DFT results

C22H16N2O14 (P-1) / r2SCAN+rVV10 shifted to the HSE06 gap / index of refraction at 38° to the a-axis for a wavelength of 589 nm: 1.59 / principal refractive index at 589 nm (48° from b): 1.92 / n (λ = 589 nm, E at 12° to c): 2.09
LiCa2CeTe4 (P2/m) / r2SCAN+rVV10 shifted to the HSE06 gap / index of refraction at 46° to the a-axis for a wavelength of 589 nm: 2.69 / refractive index for 589 nm light polarised parallel to the b-axis: 2.72 / n (λ = 589 nm, E at 27° to c): 2.78
Ru2Ge3 (P-4c2) / r2SCAN shifted to the HSE06 gap / n_o(589 nm): 5.03 / index of refraction along c at a wavelength of 589 nm: 5.59
CsRbHgCl4 (P21/m) / r2SCAN+rVV10 shifted to the HSE06 gap / n (λ = 589 nm, E at 50° to c): 1.74 / refractive index for 589 nm light polarised parallel to the b-axis: 1.76 / index of refraction at 27° to the a-axis for a wavelength of 589 nm: 1.77
Cu2CrSe4 (P-42m) / r2SCAN+rVV10 shifted to the HSE06 gap / n_o(589 nm): 4.15 / index of refraction along c at a wavelength of 589 nm: 2.42
strontium stannate (SrSnO3) (Imma) / r2SCAN shifted to the HSE06 gap / index of refraction along a at a wavelength of 589 nm: 1.95 / refractive index for 589 nm light polarised parallel to the b-axis: 1.96 / index of refraction along c at a wavelength of 589 nm: 1.97
C4H3KO4 (Pbcm) / r2SCAN+rVV10 shifted to the HSE06 gap / index of refraction along a at a wavelength of 589 nm: 1.55 / refractive index for 589 nm light polarised parallel to the b-axis: 1.51 / index of refraction along c at a wavelength of 589 nm: 1.89
C10H17N3O6 (P-1) / r2SCAN+rVV10 shifted to the HSE06 gap / index of refraction at 6° to the a-axis for a wavelength of 589 nm: 1.50 / principal refractive index at 589 nm (38° from b): 1.96 / n (λ = 589 nm, E at 25° to c): 2.75
Li5MnN4 (Pmmn) / r2SCAN shifted to the HSE06 gap / index of refraction along a at a wavelength of 589 nm: 3.04 / refractive index for 589 nm light polarised parallel to the b-axis: 3.03 / index of refraction along c at a wavelength of 589 nm: 2.97
BaInTaO5 (C2/c) / r2SCAN shifted to the HSE06 gap / index of refraction at 3° to the a-axis for a wavelength of 589 nm: 1.99 / refractive index for 589 nm light polarised parallel to the b-axis: 2.01 / 589 nm index of refraction with vibration direction nearly normal to (001): 2.02
CaGa2GeO6 (C2/c) / r2SCAN shifted to the HSE06 gap / index of refraction at 6° to the a-axis for a wavelength of 589 nm: 1.75 / refractive index for 589 nm light polarised parallel to the b-axis: 1.76 / 589 nm index of refraction with vibration direction nearly normal to (001): 1.80
Tl2Ag2PdO6 (C2/m) / r2SCAN shifted to the HSE06 gap / n (λ = 589 nm, E at 31° to c): 2.56 / index of refraction at 30° to the a-axis for a wavelength of 589 nm: 2.84 / refractive index for 589 nm light polarised parallel to the b-axis: 2.88
cadmium phosphorus triselenide (Cd2P2Se6) (R-3) / r2SCAN+rVV10 shifted to the HSE06 gap / n_o(589 nm): 3.08 / index of refraction along c at a wavelength of 589 nm: 2.66
SbI3Br2Cl6 (P-1) / r2SCAN+rVV10 shifted to the HSE06 gap / principal refractive index at 589 nm (32° from b): 1.87 / n (λ = 589 nm, E at 21° to c): 2.59 / index of refraction at 30° to the a-axis for a wavelength of 589 nm: 2.74
NiIn(BO3)2 (P-1) / r2SCAN+U shifted to the HSE06 gap / n (λ = 589 nm, E at 57° to c): 2.02 / n (λ = 589 nm, E at 34° to c): 2.80 / index of refraction at 27° to the a-axis for a wavelength of 589 nm: 3.06
Cs2CuAuCl6 (I4/mmm) / r2SCAN+rVV10 shifted to the HSE06 gap / n_o(589 nm): 0.95 / index of refraction along c at a wavelength of 589 nm: 2.01
KCu(CO3)F (Pmc21) / r2SCAN shifted to the HSE06 gap / index of refraction along a at a wavelength of 589 nm: 1.72 / refractive index for 589 nm light polarised parallel to the b-axis: 1.66 / index of refraction along c at a wavelength of 589 nm: 1.79
Ba3Al3N5 (P-1) / r2SCAN shifted to the HSE06 gap / principal refractive index at 589 nm (43° from b): 2.33 / index of refraction at 46° to the a-axis for a wavelength of 589 nm: 2.40 / n (λ = 589 nm, E at 33° to c): 2.51
Na3AsBr6 (P21/c) / r2SCAN+rVV10 shifted to the HSE06 gap / index of refraction at 5° to the a-axis for a wavelength of 589 nm: 2.20 / refractive index for 589 nm light polarised parallel to the b-axis: 2.22 / 589 nm index of refraction with vibration direction nearly normal to (001): 2.22
Ba3GdFe2O9 (P3m1) / r2SCAN+U shifted to the HSE06 gap / n_o(589 nm): 2.41 / index of refraction along c at a wavelength of 589 nm: 2.66
KCuF5 (Imma) / r2SCAN shifted to the HSE06 gap / index of refraction along a at a wavelength of 589 nm: 1.96 / refractive index for 589 nm light polarised parallel to the b-axis: 4.50 / index of refraction along c at a wavelength of 589 nm: 1.95
Cs2EuP2O7 (C2/c) / r2SCAN shifted to the HSE06 gap / RI (λ = 589 nm, ⊥ ab plane): 1.64 / index of refraction along a at a wavelength of 589 nm: 1.66 / refractive index for 589 nm light polarised parallel to the b-axis: 1.66
Cs3Sc3NpS8 (R-3m) / r2SCAN+rVV10 shifted to the HSE06 gap / n_o(589 nm): 2.28 / index of refraction along c at a wavelength of 589 nm: 2.13
NaCrZr2F11 (C2/m) / r2SCAN+U shifted to the HSE06 gap / index of refraction along c at a wavelength of 589 nm: 1.48 / refractive index at 589 nm normal to the bc plane: 1.51 / refractive index for 589 nm light polarised parallel to the b-axis: 1.51
Ca2(Cl2)(SO4)2 (C2/m) / r2SCAN shifted to the HSE06 gap / refractive index for 589 nm light polarised parallel to the b-axis: 1.57 / index of refraction along a at a wavelength of 589 nm: 1.58 / RI (λ = 589 nm, ⊥ ab plane): 1.69
LaCuSnS3 (Cmcm) / r2SCAN shifted to the HSE06 gap / index of refraction along a at a wavelength of 589 nm: 3.56 / refractive index for 589 nm light polarised parallel to the b-axis: 3.35 / index of refraction along c at a wavelength of 589 nm: 3.15
Na6(PF6)F6 (P-1) / r2SCAN shifted to the HSE06 gap / n (λ = 589 nm, E at 25° to c): 1.32 / principal refractive index at 589 nm (24° from b): 1.33 / index of refraction at 42° to the a-axis for a wavelength of 589 nm: 2.59
Tl2MgNpS4 (P2/m) / r2SCAN+rVV10 shifted to the HSE06 gap / index of refraction at 38° to the a-axis for a wavelength of 589 nm: 2.87 / refractive index for 589 nm light polarised parallel to the b-axis: 2.94 / n (λ = 589 nm, E at 21° to c): 3.04
Ce2OS2 (Pnma) / r2SCAN shifted to the HSE06 gap / index of refraction along a at a wavelength of 589 nm: 2.27 / refractive index for 589 nm light polarised parallel to the b-axis: 2.36 / index of refraction along c at a wavelength of 589 nm: 2.42
C5H2N4 (Pca21) / r2SCAN+rVV10 shifted to the HSE06 gap / index of refraction along a at a wavelength of 589 nm: 2.07 / refractive index for 589 nm light polarised parallel to the b-axis: 2.03 / index of refraction along c at a wavelength of 589 nm: 1.70
C11H9ClN4OS2 (P-1) / r2SCAN+rVV10 shifted to the HSE06 gap / index of refraction at 48° to the a-axis for a wavelength of 589 nm: 1.60 / principal refractive index at 589 nm (34° from b): 1.97 / 589 nm index of refraction with vibration direction nearly normal to (001): 2.22
KMgP (P4/nmm) / r2SCAN shifted to the HSE06 gap / n_o(589 nm): 2.65 / index of refraction along c at a wavelength of 589 nm: 2.60